Relaxed structures from a DFT study of Be on Ga's site next to P on N's site in GaN (P63mc)

They can include metastable forms, forms that only their symmetry keeps from distorting, and reference structures, such as a clean host or a free molecule. Many lattices were held, and may come from another functional. Learned potentials proposed many of the starting structures, and made any amorphous part.

A supercell with the defect (1 Be, 77 Ga, 77 N and 1 P atoms, charge -1), relaxed in r2SCAN:
156
Lattice="11.1438 -2.7574 5.1846 -1.592 -8.2721 10.3692 6.3679 -5.5148 -10.3692" pbc="T T T"
N 7.97 -6.44 -8.421
Ga 6.375 -7.352 -7.788
N 6.382 -7.357 -5.845
N 9.551 -7.351 -5.823
N 12.721 -7.37 -5.825
N 4.781 -4.583 -5.846
Ga 6.364 -9.179 -5.166
Ga 9.552 -9.189 -5.185
Ga 4.798 -6.422 -5.234
Ga 7.958 -6.439 -5.172
Ga 11.14 -6.433 -5.186
N 4.81 -6.418 -3.319
N 6.356 -9.171 -3.211
N 9.543 -9.188 -3.232
N 12.728 -9.196 -3.235
N 15.92 -9.191 -3.234
N 7.954 -6.435 -3.221
N 11.14 -6.433 -3.234
N 3.202 -3.702 -3.211
N 6.365 -3.685 -3.217
Ga 4.768 -10.109 -2.587
Ga 7.945 -10.102 -2.586
Ga 11.129 -10.118 -2.608
Ga 14.325 -10.112 -2.606
Ga 9.545 -7.351 -2.588
Ga 12.732 -7.353 -2.601
Ga 15.922 -7.346 -2.604
Ga 7.962 -4.596 -2.583
Ga 6.34 -7.325 -2.531
Ga 4.791 -4.64 -2.529
N 11.127 -10.119 -0.66
N 14.328 -10.111 -0.655
N 12.743 -7.343 -0.653
N 6.394 -12.9 -0.643
N 4.808 -10.178 -0.637
N 7.94 -10.094 -0.633
N 9.57 -7.351 -0.638
P 3.351 -7.262 -0.591
N 6.357 -7.271 -0.582
N 4.846 -4.657 -0.581
N 7.989 -4.581 -0.633
N 11.152 -4.593 -0.637
N 3.205 -1.877 -0.632
Ga 4.808 -11.991 0
Ga 11.143 -11.951 -0.005
Ga 14.329 -11.969 -0.048
Ga 7.957 -11.938 -0.002
Ga 9.542 -9.188 -0.004
Ga 12.715 -9.186 -0.049
Ga 6.336 -9.129 0.001
Ga 7.972 -6.426 0.005
Ga 11.152 -6.434 0.002
Ga 14.339 -6.449 0.02
Ga 3.23 -3.747 0.001
Ga 6.382 -3.676 0.004
Ga 1.618 -0.948 -0.005
Be 5.042 -6.287 0.117
N 14.326 -11.988 1.883
N 12.701 -9.178 1.883
N 4.834 -6.405 1.892
N 9.555 -14.704 1.955
N 4.789 -11.963 1.953
N 7.962 -11.949 1.954
N 11.148 -11.948 1.951
N 3.184 -9.24 2.011
N 6.363 -9.19 1.959
N 9.548 -9.191 1.95
N 1.555 -6.415 2.011
N 7.982 -6.428 1.963
N 11.152 -6.432 1.953
N 3.187 -3.684 1.962
N 6.384 -3.665 1.962
N 9.563 -3.673 1.957
Ga 14.332 -10.109 2.394
Ga 3.226 -7.333 2.507
Ga 6.376 -12.878 2.597
Ga 9.555 -12.865 2.591
Ga 12.743 -12.865 2.589
Ga 4.791 -10.126 2.613
Ga 7.953 -10.105 2.584
Ga 11.145 -10.106 2.588
Ga 9.559 -7.352 2.593
Ga 12.739 -7.365 2.597
Ga 6.365 -7.338 2.575
Ga 1.589 -4.58 2.614
Ga 4.789 -4.613 2.575
Ga 7.967 -4.593 2.592
Ga 11.149 -4.596 2.595
Ga 3.191 -1.848 2.59
Ga 6.372 -1.838 2.59
N 14.329 -15.629 4.548
N 9.552 -12.867 4.546
N 12.709 -12.921 4.542
N 7.936 -10.116 4.54
N 11.082 -10.108 4.544
N 3.186 -7.354 4.505
N 6.367 -7.357 4.543
N 9.546 -7.35 4.549
N 12.7 -7.3 4.547
N 4.769 -4.598 4.543
N 7.959 -4.595 4.549
N 11.139 -4.575 4.546
N 6.368 -12.874 4.551
N 1.587 -10.124 4.569
N 4.776 -10.122 4.562
N 1.586 -4.585 4.565
Ga 12.719 -14.739 5.183
Ga 14.332 -12.115 5.249
Ga 4.775 -11.958 5.202
Ga 7.958 -11.951 5.184
Ga 11.15 -11.947 5.188
Ga 3.183 -9.186 5.172
Ga 6.358 -9.191 5.184
Ga 9.51 -9.191 5.185
Ga 12.597 -9.113 5.247
Ga 1.602 -6.435 5.169
Ga 4.767 -6.44 5.162
Ga 7.95 -6.435 5.178
Ga 11.127 -6.403 5.184
Ga 6.357 -3.689 5.178
Ga 9.548 -3.674 5.184
N 12.731 -14.713 7.134
N 11.147 -11.95 7.144
N 7.962 -11.948 7.138
N 3.183 -9.193 7.133
N 6.365 -9.197 7.136
N 9.544 -9.195 7.14
N 1.594 -6.429 7.131
N 4.768 -6.439 7.121
N 7.957 -6.438 7.133
N 11.14 -6.428 7.134
Ga 9.551 -12.868 7.777
Ga 12.726 -12.88 7.805
Ga 1.605 -10.132 7.785
Ga 4.772 -10.117 7.778
Ga 7.955 -10.11 7.78
Ga 11.131 -10.117 7.803
Ga 0.01 -7.359 7.774
Ga 3.18 -7.355 7.774
Ga 6.357 -7.357 7.76
Ga 9.556 -7.355 7.767
N 4.786 -10.101 9.73
N 7.966 -10.102 9.732
N 3.181 -7.354 9.73
N 6.358 -7.356 9.707
N 9.567 -7.357 9.717
N 11.141 -10.119 9.751
Ga 11.148 -11.956 10.387
Ga 7.973 -11.941 10.373
Ga 3.186 -9.199 10.369
Ga 6.37 -9.188 10.368
Ga 9.556 -9.188 10.377
N 11.155 -11.96 12.335
N 6.372 -9.191 12.32
N 9.559 -9.195 12.326
Ga 7.963 -10.108 12.963
